{"compound": "intermetallic Li3LaBi2", "space_group": "P-3m1", "system": "-1% equibiaxial strain in (0001)", "method": "PBE+D3(BJ)", "total energy per atom referenced to zero strain [meV per atom]": 1.268, "average in-plane stress (σxx + σyy)/2 (tensile > 0) [GPa]": -1.075}
{"compound": "L12 Pt3Ga", "space_group": "Pm-3m", "system": "+3% strain applied along the [001] axis", "method": "DFT (PBE)", "remark": "doubtful", "total energy per atom referenced to zero strain [meV per atom]": 7.814}
{"compound": "CsLiH4SO5", "space_group": "Cm", "system": "-3% equibiaxial strain in (001)", "method": "DFT (PBE)", "total energy per atom referenced to zero strain [meV per atom]": 4.374, "average in-plane stress (σxx + σyy)/2 (tensile > 0) [GPa]": -1.565}
{"compound": "InGaSeTe", "space_group": "P3m1", "system": "[11-20], [1-100] shear strain component = +3.6%", "method": "PET-OMat-S+D3(BJ) (machine-learned potential)", "total energy per atom referenced to zero strain [meV per atom]": 2.636, "τ_shear [GPa]": 0.798}
{"compound": "tetragonal ZrO2", "system": "+1% equibiaxial strain in (110)", "method": "DFT (PBEsol)", "total energy per atom referenced to zero strain [meV per atom]": 2.455, "average in-plane stress (σxx + σyy)/2 (tensile > 0) [GPa]": 3.895}
{"compound": "ZrWS4", "space_group": "P-6m2", "system": "+1% biaxial strain in the (0001) plane", "method": "PBE+D3(BJ)", "total energy per atom referenced to zero strain [meV per atom]": 2.374, "average in-plane stress (σxx + σyy)/2 (tensile > 0) [GPa]": 2.211}
{"compound": "tantalum niobium nitride (TaNbN2)", "space_group": "Pmm2", "system": "-1% equibiaxial strain in (010)", "method": "PET-OMat-S (machine-learned potential)", "total energy per atom referenced to zero strain [meV per atom]": 5.062, "average in-plane stress (σxx + σyy)/2 (tensile > 0) [GPa]": -7.619}
{"compound": "CuPt-ordered InGaSb2", "system": "-2.4% equibiaxial strain in (0001)", "method": "DFT (PBEsol)", "total energy per atom referenced to zero strain [meV per atom]": 11.82, "average in-plane stress (σxx + σyy)/2 (tensile > 0) [GPa]": -2.540}